Computed values

Within DD-PBE0 on HSE06 geometries, Mg on the Si site adjacent to Sc on the Si site in 4H-SiC [P6₃mc] (4H polytype, charge -1, spin 1, on the hexagonal site of Si and the quasi-cubic site of Si, about C1 symmetry, nucleus: Si with 4 C at 1.80 to 1.89 Å, 1.8 Å from the atom with the most spin) (remark: the ground state is unsure; the isotropic part lacks core polarization) is found to have an isotropic ²⁹Si hyperfine coupling a of 12.8 MHz and an axial ²⁹Si hyperfine coupling b (A∥ = a + 2b) of 0.20 MHz.